Calculated properties

## AgIn2SbO6 [R3]
r²SCAN results
εs: 11.5